Task: estimate the PBEsol result for L12 Rh₃Nb (-3% (111) biaxial strain).
Answer: near-Fermi-level density of states (DOS, window half-width ≈ 0.2 eV) 0.523 states/eV per atom, mean carrier speed at the Fermi energy 5.558 10⁵ m/s, energy relative to the unstrained structure 54.94 meV/atom and average of the two in-plane principal stresses (tension taken as positive) -22.18 GPa

Q: What does PBEsol give for PbSi3CGe3 (Pmm2) (+2.4% biaxial strain in the (100) plane)?
A: The near-Fermi-level density of states (DOS, window half-width ≈ 0.2 eV) is 0.040 states/eV per atom, the energy relative to the unstrained structure is 12.65 meV/atom and the average of the two in-plane principal stresses (tension taken as positive) is 4.010 GPa.

Q: What does rev-vdW-DF2+SOC give for CrGe (P2₁3)?
A: The near-Fermi-level density of states (DOS, window half-width ≈ 0.2 eV) is 0.993 states/eV per atom, the highest spin magnetic moment among all atomic sites is 0.977 μ_B and the largest absolute orbital contribution to an atom's magnetic moment is 0.005 μ_B.

Task: estimate the PBEsol result for Ni₃Ti₄ (P6/mmm).
Answer: near-Fermi-level density of states (DOS, window half-width ≈ 0.2 eV) 0.990 states/eV per atom, Hill shear modulus 84.93 GPa, VRH Young's modulus 218.3 GPa, C11 326.4 GPa, C12 102.5 GPa and C13 97.65 GPa